| compound | symmetry | case | method | remark | total magnetic moment per atom [μ_B/atom] | experiment |
|---|---|---|---|---|---|---|
| CuHg3Mg2O6 | No. 12 | - | GGA-PBEsol | - | 0.08 | - |
| CrIr3 | P63/mmc | - | r²SCAN | - | 0.24 | - |
| FeMn3Nb4 | No. 47 | - | TM | - | 0.10 | - |
| Mg3HfTi2Ag6 | Cmmm | -1% uniaxial strain along [100] | MS-PBEl | - | 0.27 | - |
| CrMo2N4Ti | No. 74 | - | GGA-PBEsol | - | 0.35 | - |
| B2 CoFe | Pm-3m | +1.6% uniaxial strain along [001] | r²SCAN | - | 2.41 | unstrained CoFe (CsCl type (B2), Pm-3m): saturation moment per atom 2.35 μB (atomically ordered) |
| NbCo3NiAg | Cm | Cm order with 42% unlike pairs | GGA-PBEsol | doubtful | 0.29 | - |
| MnNbNi2 | No. 139 | magnetic configuration: parallel | HSE | - | 0.75 | - |
| SSe3V2 | No. 25 | at the lattice parameters of Mo2SSe3 | rVV10 | - | 0.31 | - |
| B4Co2Mn | No. 71 | magnetic configuration: parallel | DFT-LDA | - | 0.20 | - |
| Co4NiCu3 | R-3m | +0.5% biaxial strain in the (10-10) plane | GGA-PBEsol | - | 0.86 | - |
| FeNi6Pt2 | No. 12 | - | GGA-PBEsol | - | 0.78 | - |
| FePdS2 | No. 187 | at the lattice parameters of VPdS2 | PBEsol+SOC | - | 0.49 | - |
| AlGdH6 | No. 166 | - | sX-LDA | - | 0.87 | - |
| MnNiPd6S8 | No. 10 | -0.5% uniaxial strain parallel to [100] | BEEF-vdW | - | 0.23 | - |
| As2Ba2MnNNi | No. 1 | magnetic configuration: parallel | HISS | - | 0.29 | - |